1. InAu7O4 (C2/m): vdW-DF2 volume 21.1 Å³ per atom
2. BaCo2CN (Fmmm), -3% biaxial strain in the (001) plane: PBEsol volume 15.9 Å³ per atom